Crystal & Space group & Theory & Remark & Result \\
\hline
ZrSSe on PtTeSe & - & HSE06 with r2SCAN's spin-orbit shift & - & calculated lower sheet's gap 1.13 eV; calculated upper sheet's gap 1.38 eV \\
Sr3V2O8(0001) (R-3m) with a Mg2V2O7(001) (P-1) overlayer & - & r2SCAN+rVV10 & - & work of separation 0.903 J/m²; shortest distance across 2.04 Å; interface dipole 1.68 eV \\
P63/mmc Mg(0001) on Pm-3m ScF3(100) & - & r2SCAN+rVV10 & - & shortest distance across 1.89 Å; interface dipole -0.495 eV \\
TiO2(101) (I41/amd)/Nb2O5(100) (C2/c) & - & r2SCAN+rVV10 with HSE06 band edges & - & valence offset (film less substrate) 0.196 eV; conduction offset (film less substrate) -0.319 eV \\
SiC2N4(110) (Pn-3m) with an AgI(110) (F-43m) overlayer & - & r2SCAN+rVV10 & - & work of separation 0.170 J/m²; shortest distance across 2.17 Å; interface dipole 0.229 eV \\
Ho deposited on InAlP2(001) & - & r2SCAN meta-GGA & - & interface energy -2.97 J/m² \\
CaSnO3(100) (Pnma) with a Co2MnSi(110) (Fm-3m) overlayer & - & r2SCAN+rVV10 & - & shortest distance across 1.78 Å; interface dipole 0.669 eV \\
Pnnm PtGe2(010) on P63mc AlN(10-10) & - & r2SCAN+rVV10 with HSE06 band edges & this method failed a lab check: a barrier's change between two metals on one substrate & electron barrier 2.98 eV; hole barrier 2.67 eV \\
Cu2GeTe3(121) (Imm2)/Na3Sb(0001) (P63/mmc) contact, coincidence cell 2 & - & r2SCAN+rVV10 with HSE06 band edges & this method failed a lab check: a barrier's change between two metals on one substrate & electron barrier 0.715 eV; hole barrier 0.173 eV \\
InGaAl2N4 & Pmn21 & HSE06 hybrid DFT & - & calculated band gap 3.37 eV \\
tetragonal zirconia-structured HfO2(101) covered by Cr(110) & - & r2SCAN+rVV10 & this method failed a lab check: a work of adhesion's change between two substrates & work of separation 2.03 J/m²; work of adhesion (at most twice the metal's surface energy) 2.03 J/m²; contact angle 111 degrees \\
Fm-3m Al(111) on R-3m Tl2O(0001) & - & r2SCAN+rVV10 & this method failed a lab check: work of separation & work of separation 0.510 J/m² \\
BaCdPF & P4/nmm & HSE06 hybrid DFT & - & complexity factor of the holes in HSE06 3.1; hole mass in HSE06, in the lightest direction 0.51 mₑ; least vertical distance from the holes' band to the next, near its edge, in HSE06 0.05 eV; assured complexity factor of the holes in HSE06 3.1; assured density-of-states mass of the holes in HSE06 1.61 mₑ \\
BaS(100) (Fm-3m) with a LaAsTe(101) (Pnma) overlayer & - & r2SCAN+rVV10 & - & work of separation 0.479 J/m²; shortest distance across 2.99 Å; interface dipole 0.848 eV \\
MnTe(0001) (P63/mmc)/MoS2(0001) (P63/mmc) & - & r2SCAN+rVV10 with HSE06 band edges & - & valence offset (film less substrate) 0.0780 eV; conduction offset (film less substrate) -0.303 eV \\
Ta2O5(110) (C2/c) with a HfSe2(0001) (P-3m1) overlayer & - & r2SCAN+rVV10 & - & work of separation 0.413 J/m²; shortest distance across 2.91 Å; interface dipole -0.896 eV \\